Calculated properties

r2SCAN meta-GGA gives Rh₂NiSn intermetallic (Fm3̄m) a density of 11.00 g/cm³ and a cohesive energy of 4.97 eV/atom. HSE06 hybrid DFT gives ZnAsP (I2₁2₁2₁) a calculated band gap of 1.28 eV.